Formula; Space group; lab value; Method; Result
YV₂O₅; P2₁/c; -; r2SCAN+U; "crystal density 4.95 g/cm³; ΔE vs. competing phases 14 meV atom⁻¹"
SrFeO(BO₃); Pnma; -; r2SCAN+U+rVV10; crystal density 4.41 g/cm³
alpha-SnSe; -; density = 6.179 g/cm³ (273 K), cohesive energy = 619 kJ/mol (heats of formation); DFT-r2SCAN; "crystal density 5.80 g/cm³; ΔE vs. competing phases -90 meV atom⁻¹; atomisation energy per atom 3.34 eV per atom"
VCrAl4; C2; -; DFT-r2SCAN; "crystal density 3.90 g/cm³; ΔE vs. competing phases 154 meV atom⁻¹; atomisation energy per atom 3.90 eV per atom; DOS at EF 0.36 per eV per atom"
Ca₃Ag₄Au₃; I4/mmm; -; DFT-r2SCAN; "crystal density 8.06 g/cm³; ΔE vs. competing phases 146 meV atom⁻¹; atomisation energy per atom 3.18 eV per atom; DOS at EF 0.35 per eV per atom"
FeSi₂B₁₂; Pnma; -; DFT-r2SCAN; "crystal density 2.90 g/cm³; atomisation energy per atom 5.89 eV per atom"
Nb₃V₂Ge; P2₁/m; -; DFT-r2SCAN; "crystal density 7.82 g/cm³; ΔE vs. competing phases 39 meV atom⁻¹; atomisation energy per atom 5.67 eV per atom; DOS at EF 0.75 per eV per atom"
Ba2Y2S5; P21/m; -; DFT-r2SCAN; "crystal density 4.06 g/cm³; ΔE vs. competing phases 57 meV atom⁻¹; atomisation energy per atom 5.43 eV per atom"
Ti₃O; P6₃/mmc; -; DFT-r2SCAN; "crystal density 4.93 g/cm³; ΔE vs. competing phases 108 meV atom⁻¹; atomisation energy per atom 5.65 eV per atom; DOS at EF 0.62 per eV per atom"
NbMoO₂; P2₁; -; DFT-r2SCAN; "crystal density 7.24 g/cm³; ΔE vs. competing phases 113 meV atom⁻¹; atomisation energy per atom 6.42 eV per atom; DOS at EF 0.24 per eV per atom"
Zn2ZrS4; Cm; -; r2SCAN+rVV10; "crystal density 4.04 g/cm³; atomisation energy per atom 4.38 eV per atom"
MgBe2H6; P21/c; -; DFT-r2SCAN; "crystal density 0.91 g/cm³; ΔE vs. competing phases 45 meV atom⁻¹; atomisation energy per atom 2.70 eV per atom"
NiScRhO5; P-1; -; r2SCAN+U; "crystal density 5.45 g/cm³; ΔE vs. competing phases 108 meV atom⁻¹; DOS at EF 0.21 per eV per atom"
Cu₂MnHfS₄; Pna2₁; -; r2SCAN+rVV10; "crystal density 5.71 g/cm³; ΔE vs. competing phases 9 meV atom⁻¹; atomisation energy per atom 4.87 eV per atom"
Ta₂W₂O₉; C2/m; -; r2SCAN+U; "crystal density 8.11 g/cm³; ΔE vs. competing phases 115 meV atom⁻¹"
SnMo₂O₆; Pmn2₁; -; r2SCAN+U+rVV10; "crystal density 6.44 g/cm³; ΔE vs. competing phases 3 meV atom⁻¹; DOS at EF 0.06 per eV per atom"